Simulation summary

RhNa3H6 (No. 14)
functional: r2SCAN meta-GGA
mass of H2 liberated in step 1 per unit mass of starting material: 3.40 %

MgSc4H6 (No. 139)
functional: r2SCAN meta-GGA
mass of H2 liberated in step 1 per unit mass of starting material: 1.92 %

ReCa2NaH6 (No. 14)
functional: r2SCAN meta-GGA
mass of H2 liberated in step 1 per unit mass of starting material: 0.34 %

AlLiK2H6 (No. 164)
functional: r2SCAN meta-GGA
mass of H2 liberated in step 1 per unit mass of starting material: 3.13 %